First-principles data

According to PBEsol, TiPtAu [I4mm] has a formation energy per atom of -0.74 eV/atom.
According to MS2, CaCu2AlS4 [I-42m] (remark: doubtful: it includes the strain energy of another functional's geometry) has a formation energy per atom of -0.98 eV/atom.
At the r2SCAN-L level, Au3Si [Pmmm] (remark: doubtful: it includes the strain energy of another functional's geometry) shows a formation energy per atom of 0.23 eV/atom.
At the WC level, V3Mo2Pd [P4/mmm] (remark: doubtful: it includes the strain energy of another functional's geometry) shows a formation energy per atom of -0.11 eV/atom.
According to HSE06, InSbV2O8 [P2] has a formation energy per atom of -1.96 eV/atom.
According to vdW-DF, NbWSe2Te2 [P3m1] has a formation energy per atom of -0.37 eV/atom.
According to PBEsol, ordered WGe0.5Si1.5 [C2] has a formation energy per atom of -0.20 eV/atom.
At the r²SCAN level, La2CuGe [Fm-3m] shows a formation energy per atom of -0.50 eV/atom.
According to r²SCAN, ordered Cd0.25Hg0.375Zn0.375S [P3m1] has a formation energy per atom of -0.63 eV/atom.
According to LDA, PbHg3SeTe3 [R3m] has a formation energy per atom of -0.11 eV/atom.
According to mBEEF, RuRh2Pt [P4/mmm] has a formation energy per atom of -0.05 eV/atom.
At the r2SCAN+D3(BJ)-ATM level, BaZnLa2O5 [Immm] shows a formation energy per atom of -3.06 eV/atom.
According to LDA, In3AlP2As2 [Cmm2] has a formation energy per atom of -0.29 eV/atom.
At the HSE06 level, Ni4TiGe3 [Im-3m] shows a formation energy per atom of -0.27 eV/atom.
At the LDA level, HfTi2Pt4Bi4 [I-42m] (remark: doubtful: it includes the strain energy of another functional's geometry) shows a formation energy per atom of -0.53 eV/atom.
According to r²SCAN, CaZn2Al2 [I4/mmm] has a formation energy per atom of -0.34 eV/atom.